Simulation summary

formula	case	theory	remark	indium-115 quadrupolar coupling C_Q [MHz]
a-InGaZnO₄ obtained at a quenching rate of 270 K ps⁻¹	In atom (bonded to 6 O; 3.42 Å from the defect) at interstitial H (charge -1; as H on metal; nearest metals Zn at 1.7 Å, In at 1.8 Å, Zn at 2.9 Å, Ga at 3.2 Å and In at 3.4 Å)	HSE06 on r2SCAN geometries	such values missed their lab check, which had only other elements; a learned potential made the glass; usually not the lowest form at this charge; includes a lasting rearrangement of the glass	-193